Calculated properties

Calculations on SnPd2SbBi2 (Cm) with BEEF-vdW (remark: doubtful) yield a density of states within about 0.2 eV of the Fermi level of 0.523 states/eV per atom.